With DFT-PBEsol, we obtain for orthorhombic PdIrHf2Si2 in #26 an average DOS within approximately ±0.4 eV of the Fermi level of 0.508 states/eV per atom and an energy difference ΔE with respect to the P21/c ordered configuration of 11.65 meV/atom.